Computed values

Crystal & Symmetry & Case & Theory & Remark & ΔE$_{f}$ [eV atom⁻¹] & experiment \\
\hline
Ta$_{3}$RhCo$_{4}$Ir$_{4}$ intermetallic & P2/m & - & DFT-r2SCAN & doubtful: the cells may be in different spin or electronic states, so their differences needn't come from the stated change & -0.43 & - \\
HgZn$_{3}$S$_{2}$Se$_{2}$ & R3m & - & DFT-r2SCAN & - & -0.71 & - \\
Sc$_{3}$VCo$_{4}$ intermetallic & P4/mmm & - & BEEF-vdW & doubtful: it includes the strain energy of another functional's geometry & -0.26 & - \\
K$_{3}$FeO$_{4}$ (potassium iron oxide) & I4/mmm & - & LAK & doubtful: it includes the strain energy of another functional's geometry & -1.49 & - \\
YPtPO & P4/nmm & - & SevenNet-0 (machine-learned potential) & doubtful: it relaxed to a cell whose proportions differ from the given one's by over 8% & -1.85 & - \\
BaS$_{6}$ (barium sulfide) & C2/c & - & DFT-PBEsol & - & -0.58 & - \\
InGaN2 & Cmmm & - & DFT-r2SCAN & - & 1.13 & - \\
UB$_{12}$ (uranium boride) & Fm$\bar{3}$m & - & SevenNet-0 (machine-learned potential) & - & -0.30 & formation enthalpy -103.5 kcal/mol, or -0.3452 eV/atom (298 K) \\
Sn$_{3}$Zn$_{4}$S$_{3}$Se$_{4}$ & R3m & - & vdW-DF-cx & doubtful: it includes the strain energy of another functional's geometry & -0.48 & - \\
Mg$_{6}$Pd$_{8}$PbAs (magnesium palladium lead arsenide) & P2/m & - & DFT-r2SCAN & - & -0.61 & - \\
W$_{2}$CoAg$_{4}$Cu intermetallic & P4/mmm & - & SevenNet-0 (machine-learned potential) & - & 0.59 & - \\
LiAgIn2Sn2Se8 & Imm2 & - & DFT-HSE06 & - & -0.59 & - \\
Ti$_{2}$RuNi$_{2}$Si$_{5}$ (titanium ruthenium nickel silicide) & I4mm & 56% unlike-species pairs, I4mm ordering & DFT-HSE06 & doubtful: it includes the strain energy of another functional's geometry & -0.47 & - \\
ordered Ge$_{0.1875}$Si$_{0.8125}$ & R3m & - & DFT-PBEsol & - & 0.01 & - \\
Ba$_{2}$ScBiO$_{6}$ (barium scandium bismuth oxide) & R$\bar{3}$ & - & DFT-HSE06 & - & -2.53 & - \\
MoRuSi (molybdenum ruthenium silicide) & P$\bar{6}$m2 & - & r2SCAN+rVV10 & - & -0.34 & - \\